Crystal; Symmetry; Functional; Remark; Result
AuBi; P63/mmc; r2SCAN+rVV10; -; "smallest gold–gold separation d_min 2.78 Å; shortest Au–Bi bond length 2.99 Å"
MnMoP; P-62m; DFT-r2SCAN; -; "ωp 2.12 eV; root-mean-square Fermi velocity 2.27 ×10⁵ m/s; interconnect figure of merit ρλ 26.0 ×10⁻¹⁶ Ω m²; min. plasma freq. 1.82 eV; largest principal value of ωp 2.62 eV; product of resistivity and electron mean free path along the most favourable axis 17.6 ×10⁻¹⁶ Ω m²"
Br6CdHgRb2; C2/m; r2SCAN+rVV10; -; "mean atoms-in-molecules (AIM) basin volume for Rb 30.1 Å3; mean atoms-in-molecules (AIM) basin volume for Hg 21.1 Å3; mean atoms-in-molecules (AIM) basin volume for Cd 16.9 Å3; mean atoms-in-molecules (AIM) basin volume for Br 37.8 Å3"
CaF10Te2; C2/c; r2SCAN+rVV10; -; cell volume per atom 14 Å3/atom
Ga6MgSn; P4/mmm; DFT-r2SCAN; elastically unstable; mass density 6.06 g/cc
BiNSr2Zn; P4/mmm; DFT-r2SCAN; -; ΔHf -0.7 eV per atom
Al2Cu3Th; Cmmm; DFT-r2SCAN; -; "magnitude of CQ(Al) 2.26 MHz; highest NQR transition frequency for Al 0.628 MHz"
LaMgSn6; P4/mmm; DFT-r2SCAN; -; "La 5d orbital occupancy per atom 2.4; barycentre of the filled part of the La 5d band referenced to the Fermi energy -2.76 eV; La 4f orbital occupancy per atom 0.2; barycentre of the filled part of the La 4f band referenced to the Fermi energy -1.37 eV; Sn 5s orbital occupancy per atom 1.6; barycentre of the filled part of the Sn 5s band referenced to the Fermi energy -6.89 eV"